Computed values

Compound; Symmetry; System; Method; Result
monoclinic Cs₂SrZn₂Se₄(010); C2/m, monoclinic; 4.2 Å thick; r2SCAN meta-GGA; ionisation energy 4.46 eV
MoCo3Ni4; I4/mmm; (100) surface, 3.5 Å film; r2SCAN meta-GGA; "DOS near E_F (about ±0.2 eV) 0.952 states/eV per atom; spin polarisation in the vicinity of the Fermi level -24.48 %; largest on-site spin moment 2.084 μ_B"
triclinic Ba₄PI₅; P1̄, triclinic; Se_{I} (site 3 of 3), 1 of 15 replaced; HSE06 hybrid DFT; substitution energy E_sub 1.13 eV
chalcopyrite CuInSe₂; -; Ta_{In}, 1 of 8 replaced; r2SCAN meta-GGA; "a 5.793 Å; unit cell dimension c 11.65 Å; ⟨d⟩ from the doped site to its 4 NNs 2.521 Å; change in average atomic volume -0.530 %"